Compound & Symmetry & System & Theory & Result \\
\hline
Cs2GeTe3 & P-1 & - & DFT-HSE06 & magnetic moment 0.0 μB per atom \\
TlLaO₃ & Pnma & - & DFT-HSE06 & calculated minimum direct energy gap 1.93 eV \\
ZnGa₂GeN₄ & Cmc2₁ & temperature: 300 & Boltzmann equation in the hybrid HSE06 & mean phonon thermal conductivity at room temperature from Boltzmann transport with the HSE06 hybrid functional 94.66 W/mK; smallest principal value of the lattice thermal conductivity tensor at room temperature (HSE06) 87.0 W/mK; ratio of largest to smallest principal lattice thermal conductivity at room temperature from the phonon Boltzmann equation at the HSE06 level 1.20; average phonon linewidth-to-frequency ratio at room temperature from the Boltzmann transport equation with HSE06 0.35 %; proportion of lattice thermal conductivity due to interband phonon tunnelling at room temperature (Boltzmann transport, HSE06) 0.39 % \\
ordered CdSb₀.₅As₁.₅ & C2 & - & DFT-HSE06 & calculated minimum direct energy gap 1.39 eV \\
Pb4Bi3Fe2Cr3O16 & P3m1 & - & r2SCAN+U & mean atomic volume 15 Å^3/atom \\
erbium chloride (ErCl₃) & Fddd & - & r2SCAN+rVV10 & mean atomic volume 30 Å^3/atom \\
lithium gallate (LiGaO₂) & Cm & - & DFT-r2SCAN & CBM effective mass 0.50 mₑ \\
YMgAl & P63/mmc & (11-20) surface & DFT-PBEsol & WF 3.8 eV \\